Calculated properties

[HSE06] Pb5ZnS5Se in P2: calculated smallest direct gap = 1.355 eV
[LDA] Au3Cu3Sn2 in No. 187 (remark: doubtful: it includes the strain energy of another functional's geometry): energy of formation = 0.06 eV/atom
[PBE] Sc4AlN5 in No. 12, +1.5% biaxial strain parallel to (010) (remark: doubtful: the gap is so narrow that the bands may be inverted): mean electron mass = 0.27 m_e
[PBE] Fe2Co4CdSi in No. 166, lattice fixed to that of Fe2Co4ZnSi (remark: doubtful): density of states within about 0.2 eV of the Fermi level = 0.262 states/eV per atom, spin polarisation near the Fermi level = 59.48 %
[PBE] Mn2PdZn in No. 123, -1.2% biaxial strain parallel to (001) (remark: not the ground state): volume = 14.6 Å³/atom
[PBEsol] Ga3P2N, sheet: mean in-plane Young's modulus of the sheet = 75.81 N/m
[LDA] ZrW2TiSi4 in Pmm2: energy of formation = -0.32 eV/atom
[PBE] SnSi2CGe2 in No. 156: energy of formation = 0.29 eV/atom
[rev-vdW-DF2] NbW2ReS8 in No. 25, uniaxial strain ε = -0.8% along [001]: mean electron mass = 0.66 m_e
[PBEsol] Ta2NbCo9 in No. 164, pressure: 10 GPa: density of states within about 0.4 eV of the Fermi level = 1.022 states/eV per atom
[r2SCAN] Pb6Cd2S3Se5 in No. 6 (remark: doubtful): mean electron mass = 0.18 m_e
[PBEsol] hcp Nb in P63/mmc: density = 8.592 g/cm³, mean distance to the nearest neighbour = 2.831 Å, lattice constant a = 2.831 Å, lattice constant c = 5.174 Å, mean distance from the Nb site to its 12 nearest neighbours = 2.946 Å; vs experimental value: Nb (cubic, Im-3m): density 8.57 g/cm³ (298 K)
[r2SCAN] CsKGe2Br6 in No. 6 (remark: doubtful): hole mass (harmonic mean over directions) = 2.580 m_e
[PBE] NbSiC2 in No. 160: density of states within about 0.2 eV of the Fermi level = 0.463 states/eV per atom, mean Fermi velocity = 3.369 10⁵ m/s
[vdW-DF] calcium fluoride in No. 136: calculated band gap = 6.72 eV; vs experimental value: CaF2 (Fm-3m): band gap 11.8 eV (indirect)
[PBEsol] Pb2CGe in P3m1: density of states within about 0.2 eV of the Fermi level = 0.403 states/eV per atom, mean Fermi velocity = 4.227 10⁵ m/s, shear modulus (Hill average) = 17.84 GPa, Young's modulus (Hill average) = 48.38 GPa, elastic constant C11 = 78.83 GPa, elastic constant C12 = 41.82 GPa